monoclinic PdPO4·H2O (C2/c) was studied in r2SCAN, where its largest sphere-integrated spin magnetic moment equals 0.57 μ_B and its energy of the most stable non-altermagnetic spin configuration with respect to the most stable altermagnetic one equals -0.3 meV per magnetic atom.
Within r2SCAN, tetragonal V3RuIr2 (P4/mmm) is found to have a largest sphere-integrated spin magnetic moment of 0.70 μ_B.
Within r2SCAN+U, Cu2AlCrO4 (P-3m1) is found to have a largest sphere-integrated spin magnetic moment of 2.40 μ_B.
orthorhombic MnAl2 (Cmcm) was studied in r2SCAN, where its largest sphere-integrated spin magnetic moment equals 2.96 μ_B.
Within r2SCAN, MgTi2Ni3 (P4/mmm) is found to have a largest sphere-integrated spin magnetic moment of 0.52 μ_B.
Tl2LaNpS4 (P2/m) was studied in r2SCAN+rVV10, where its largest sphere-integrated spin magnetic moment equals 3.64 μ_B.
orthorhombic EuPdSb (Pnma) was studied in r2SCAN, where its largest sphere-integrated spin magnetic moment equals 6.76 μ_B and its energy of the most stable non-altermagnetic spin configuration with respect to the most stable altermagnetic one equals -2.7 meV per magnetic atom.
orthorhombic CsMgPuSe3 (Cmcm) was studied in r2SCAN+rVV10, where its largest sphere-integrated spin magnetic moment equals 4.83 μ_B and its energy of the most stable non-altermagnetic spin configuration with respect to the most stable altermagnetic one equals -3.1 meV per magnetic atom.
orthorhombic Y4CoTe (Pnma) was studied in r2SCAN, where its largest sphere-integrated spin magnetic moment equals 1.30 μ_B and its energy of the most stable non-altermagnetic spin configuration with respect to the most stable altermagnetic one equals -46 meV per magnetic atom.
rhombohedral Fe3Ge2 (R-3m) was studied in r2SCAN, where its largest sphere-integrated spin magnetic moment equals 2.46 μ_B and its energy of the most stable non-altermagnetic spin configuration with respect to the most stable altermagnetic one equals -276 meV per magnetic atom.
monoclinic TaNb2Se4S2 (Cm) was studied in r2SCAN+rVV10, where its largest sphere-integrated spin magnetic moment equals 0.51 μ_B.
Within r2SCAN+rVV10, trigonal Rb2LiRuCl6 (P-3m1) is found to have a largest sphere-integrated spin magnetic moment of 0.73 μ_B.
orthorhombic Zr2Co3Ga4 (Fmmm) was studied in r2SCAN, where its largest sphere-integrated spin magnetic moment equals 1.11 μ_B.
rhombohedral ZnFeTi(PO4)3 (R3c) was studied in r2SCAN+U, where its largest sphere-integrated spin magnetic moment equals 4.00 μ_B, its avg. spin splitting (VBM − 1 eV to VBM) equals 0.009 eV, its average spin splitting in the lowest 1 eV of unoccupied states equals 0.004 eV and its energy of the most stable non-altermagnetic spin configuration with respect to the most stable altermagnetic one equals 5.7 meV per magnetic atom.
Y2MnPt3Ge4 (P-4m2) was studied in r2SCAN, where its largest sphere-integrated spin magnetic moment equals 3.72 μ_B.
Ra2UPuO6 (Fm-3m) was studied in r2SCAN+U, where its largest sphere-integrated spin magnetic moment equals 4.32 μ_B.
monoclinic Sr2CoN2 (C2/m) was studied in r2SCAN, where its largest sphere-integrated spin magnetic moment equals 1.68 μ_B.
Within r2SCAN, tetragonal LaY3Co8P8 (P4/mmm) is found to have a largest sphere-integrated spin magnetic moment of 0.86 μ_B and an energy of the most stable non-altermagnetic spin configuration with respect to the most stable altermagnetic one of -163 meV per magnetic atom.
Within r2SCAN, rhombohedral AuCrSe2 (R-3m) is found to have a largest sphere-integrated spin magnetic moment of 2.89 μ_B.
monoclinic Li4MnFeO6 (C2) was studied in r2SCAN+U, where its largest sphere-integrated spin magnetic moment equals 3.34 μ_B.
monoclinic Mg2MnTi2S6 (C2/m) was studied in r2SCAN, where its largest sphere-integrated spin magnetic moment equals 4.24 μ_B.
Within r2SCAN+U, monoclinic Mo(PO4)F (C2/m) is found to have a largest sphere-integrated spin magnetic moment of 1.08 μ_B.
triclinic MoBrCl3 (P-1) was studied in r2SCAN+U+rVV10, where its largest sphere-integrated spin magnetic moment equals 1.44 μ_B.
Within r2SCAN, LaYFe2Ge4 (Pm) is found to have a largest sphere-integrated spin magnetic moment of 2.09 μ_B.
tetragonal Ti5Co4Ir (P4/mmm) was studied in r2SCAN, where its largest sphere-integrated spin magnetic moment equals 1.51 μ_B.
Within r2SCAN, orthorhombic Ca4FeSn8 (Pmm2) is found to have a largest sphere-integrated spin magnetic moment of 2.52 μ_B.
Within r2SCAN+rVV10, tetragonal SrVP (P4/nmm) is found to have a largest sphere-integrated spin magnetic moment of 1.04 μ_B.
orthorhombic Y2CrN3 (Immm) was studied in r2SCAN, where its largest sphere-integrated spin magnetic moment equals 1.91 μ_B.
monoclinic Ba3CaLa2Cu6O13 (Cm) was studied in r2SCAN+U, where its largest sphere-integrated spin magnetic moment equals 0.58 μ_B, its avg. spin splitting (VBM − 1 eV to VBM) equals 0.021 eV, its average spin splitting in the lowest 1 eV of unoccupied states equals 0.043 eV and its energy of the most stable non-altermagnetic spin configuration with respect to the most stable altermagnetic one equals 0.5 meV per magnetic atom.
Within r2SCAN, orthorhombic Gd3Cu4Sn4 (Immm) is found to have a largest sphere-integrated spin magnetic moment of 7.13 μ_B.
Within r2SCAN, tetragonal LiRuTeO6 (P4_2nm) is found to have a largest sphere-integrated spin magnetic moment of 1.49 μ_B and an energy of the most stable non-altermagnetic spin configuration with respect to the most stable altermagnetic one of -20 meV per magnetic atom.
Within r2SCAN+U, trigonal TlAgPuCl6 (P-31c) is found to have a largest sphere-integrated spin magnetic moment of 3.91 μ_B.